{"formula": "FeNi3", "sg": "#12", "xc": "r²SCAN with spin–orbit coupling", "orbital moment of Fe with magnetisation in the [−0.91 0 1] direction [Bohr magnetons]": 0.055, "Fe orbital moment for magnetization along the b axis [Bohr magnetons]": 0.051}
{"formula": "V2FeNi6", "sg": "#12", "xc": "r²SCAN with spin–orbit coupling", "orbital moment of V with magnetisation in the [−0.03 0 1] direction [Bohr magnetons]": -0.006, "orbital moment of Fe with magnetisation in the [−0.03 0 1] direction [Bohr magnetons]": 0.044, "orbital moment of V with magnetisation in the [1 0 0.71] direction [Bohr magnetons]": -0.005, "orbital moment of Fe with magnetisation in the [1 0 0.71] direction [Bohr magnetons]": 0.043}
{"formula": "Rh2Pt6Cu", "sg": "#12", "xc": "r²SCAN with spin–orbit coupling", "orbital moment of Rh with magnetisation in the [0.04 0 1] direction [Bohr magnetons]": 0.036, "orbital moment of Cu with magnetisation in the [0.04 0 1] direction [Bohr magnetons]": 0.000, "orbital moment of Rh with magnetisation in the [1 0 0.29] direction [Bohr magnetons]": 0.029, "orbital moment of Cu with magnetisation in the [1 0 0.29] direction [Bohr magnetons]": -0.002}
{"formula": "LaMnC", "sg": "#129", "xc": "r²SCAN with spin–orbit coupling", "Mn orbital moment for magnetization along the c axis [Bohr magnetons]": 0.017, "Mn orbital moment for magnetization along the a axis [Bohr magnetons]": 0.015}
{"formula": "Ni4IrCu", "sg": "#12", "xc": "r²SCAN with spin–orbit coupling", "Ir orbital moment for magnetization along the b axis [Bohr magnetons]": 0.113, "Cu orbital moment for magnetization along the b axis [Bohr magnetons]": -0.004, "Ir orbital moment for magnetization along [4 0 −1] [Bohr magnetons]": 0.103, "Cu orbital moment for magnetization along [4 0 −1] [Bohr magnetons]": 0.003}
{"formula": "Ni4Rh4Zn", "sg": "#139", "xc": "r²SCAN with spin–orbit coupling", "Rh orbital moment for magnetization along the c axis [Bohr magnetons]": 0.067, "Rh orbital moment for magnetization along the a axis [Bohr magnetons]": 0.068}
{"formula": "Mg2MnTaO6", "sg": "#1", "xc": "r²SCAN with spin–orbit coupling", "orbital moment of Mn with magnetisation in the [1 0.42 −0.28] direction [Bohr magnetons]": -0.005, "orbital moment of Ta with magnetisation in the [1 0.42 −0.28] direction [Bohr magnetons]": -0.004}
{"formula": "VFeCoRu", "sg": "#47", "xc": "r²SCAN with spin–orbit coupling", "Fe orbital moment for magnetization along the b axis [Bohr magnetons]": 0.065, "Ru orbital moment for magnetization along the b axis [Bohr magnetons]": 0.005, "Fe orbital moment for magnetization along the a axis [Bohr magnetons]": 0.060, "Ru orbital moment for magnetization along the a axis [Bohr magnetons]": 0.004}
{"formula": "MnNi4Zn3", "sg": "#166", "xc": "r²SCAN with spin–orbit coupling", "Mn orbital moment for magnetization along the c axis [Bohr magnetons]": 0.016, "Mn orbital moment for magnetization along the a axis [Bohr magnetons]": 0.018}
{"formula": "NbMnIr6", "sg": "#187", "xc": "r²SCAN with spin–orbit coupling", "Nb orbital moment for magnetization along [120] [Bohr magnetons]": 0.001, "Nb orbital moment for magnetization along the a axis [Bohr magnetons]": 0.003}
{"formula": "Na2VAs2", "sg": "#72", "xc": "r²SCAN with spin–orbit coupling", "As orbital moment for magnetization along the c axis [Bohr magnetons]": 0.008, "orbital moment of V with magnetisation in the [0.23 1 0] direction [Bohr magnetons]": -0.010, "orbital moment of As with magnetisation in the [0.23 1 0] direction [Bohr magnetons]": 0.006}
{"formula": "SrMnGe", "sg": "#129", "xc": "r²SCAN with spin–orbit coupling", "Mn orbital moment for magnetization along the c axis [Bohr magnetons]": 0.013, "Mn orbital moment for magnetization along the a axis [Bohr magnetons]": 0.010}
{"formula": "VNi3Pt", "sg": "Cm", "xc": "r²SCAN with spin–orbit coupling", "orbital moment of V with magnetisation in the [0.96 0 1] direction [Bohr magnetons]": -0.008, "orbital moment of Pt with magnetisation in the [0.96 0 1] direction [Bohr magnetons]": 0.044}
{"formula": "CrPd4Ag", "sg": "Pmmm", "xc": "r²SCAN with spin–orbit coupling", "Cr orbital moment for magnetization along the a axis [Bohr magnetons]": 0.032, "Cr orbital moment for magnetization along the b axis [Bohr magnetons]": 0.011}
{"formula": "V2RuPt2", "sg": "C2/m", "xc": "r²SCAN with spin–orbit coupling", "V orbital moment for magnetization along the b axis [Bohr magnetons]": 0.017, "Ru orbital moment for magnetization along the b axis [Bohr magnetons]": 0.035, "V orbital moment for magnetization along [4 0 −1] [Bohr magnetons]": 0.027, "Ru orbital moment for magnetization along [4 0 −1] [Bohr magnetons]": 0.034}
{"formula": "Ti3Nb2Co2", "sg": "#12", "xc": "r²SCAN with spin–orbit coupling", "orbital moment of Nb with magnetisation in the [0.57 0 1] direction [Bohr magnetons]": -0.004, "orbital moment of Co with magnetisation in the [0.57 0 1] direction [Bohr magnetons]": 0.025, "Nb orbital moment for magnetization along [3 0 −2] [Bohr magnetons]": 0.000, "Co orbital moment for magnetization along [3 0 −2] [Bohr magnetons]": 0.020}